Computed values

With DFT (r2SCAN), we obtain for Bi3Sc6Se2Te (C2/m) a near-Fermi-level density of states (DOS, window half-width ≈ 0.4 eV) of 0.525 states/eV per atom.